Simulation summary

Formula  System  Theory  Remark  Result
amorphous In-Ga-Zn oxide (In:Ga:Zn = 10:1:1)  In atom (bonded to 6 O at 2.12 to 2.38 Å), defect-free, quenched sample 2  LAK on r2SCAN geometries  such values missed their lab check, which had only other elements; a learned potential made the glass  quadrupole coupling constant C_Q of ¹¹⁵In -130 MHz
gaseous TeF6⁻  doublet, anion of: tellurium hexafluoride  ωB97X-D3(BJ)  -  Te(center)–F(ligand) distance 1.956 Å; minimum bond angle θ(F–Te–F) 90 degrees; largest fluorine–tellurium–fluorine bond angle 180 degrees